First-principles data

[r²SCAN] HfOs3 (#221): ρ_calc = 20.16 g/cm3, energy above the convex hull of competing phases = 311 meV atom⁻¹, crystal binding energy relative to isolated atoms = 7.76 eV/atom, density of states at the Fermi level = 1.19 per eV per atom
[r²SCAN] Sm5Ge3C (P63/mcm): ρ_calc = 7.46 g/cm3, energy above the convex hull of competing phases = 64 meV atom⁻¹, density of states at the Fermi level = 0.85 per eV per atom
[r2SCAN+rVV10] Ba2SbBr (#166): ρ_calc = 4.76 g/cm3, energy above the convex hull of competing phases = 29 meV atom⁻¹, crystal binding energy relative to isolated atoms = 3.98 eV/atom
[r²SCAN] GdHg2Tl (#225): ρ_calc = 12.68 g/cm3, crystal binding energy relative to isolated atoms = 2.08 eV/atom, density of states at the Fermi level = 0.331 per eV per atom
[PBE] YAsSe (#62): ρ_calc = 5.93 g/cm3, energy above the convex hull of competing phases = 30 meV atom⁻¹, crystal binding energy relative to isolated atoms = 4.69 eV/atom
[r2SCAN+U+rVV10] NiO (#225): ρ_calc = 6.84 g/cm3 [experiment: density = 6.8 g/cm³ (theoretical density)]
[r2SCAN+U] Cr5F13 (#12): ρ_calc = 3.65 g/cm3, energy above the convex hull of competing phases = 19 meV atom⁻¹
[r2SCAN+rVV10] CuTaNbSe4 (#10): ρ_calc = 8.05 g/cm3, energy above the convex hull of competing phases = 39 meV atom⁻¹, crystal binding energy relative to isolated atoms = 5.10 eV/atom, density of states at the Fermi level = 0.43 per eV per atom